compound; case; method; remark; surface stress f along the 5.06 Å cell axis (f > 0 for tension) [N/m]; surface stress ⊥ 5.06 Å cell edge (+ tensile, − compressive) [N/m]; magnitude of the shear component of the surface stress along the 5.06 Å axis [N/m]
unsupported 7-cation-layer (010) slab cleaved from ferroelectric o-Hf0.5Zr0.5O2 (Pca21); Ps along c, interleaved Hf and Zr atomic layers, nothing adsorbed; r²SCAN+rVV10; not checked against measurements; 0.47; 3.80; 3.05